crystal; symmetry; method; density of electronic states g(E) within roughly 0.4 eV on either side of the Fermi level [states/eV per atom]
ordered Hf0.5Ti0.5; C2/m, #12; DFT-PBEsol; 1.194